First-principles data

formula; system; method; remark; result
B atom dissolved interstitially in amorphous Ta2N; relaxed from the largest voids, site-averaged; PBEsol on r²SCAN geometries; "the same calculation in r2SCAN missed its lab check; a learned potential made the glass; some hops end in hardly any well; the glass settled further at some sites; single hops understate the barrier to diffusion"; "single-hop diffusion barrier, easiest hop 1.24 eV; saddle-point solution energy of the lowest-barrier hop vs. bulk B 0.66 eV"
gas-phase reaction WOF → WF + O; -; a collision-limit estimate on r²SCAN-D4//PBE0-D3(BJ) with Lindemann falloff; not checked against measurements; log₁₀ k_ub (s⁻¹), upper bound at T = 300 °C and p(N2) = 100 Pa -57.9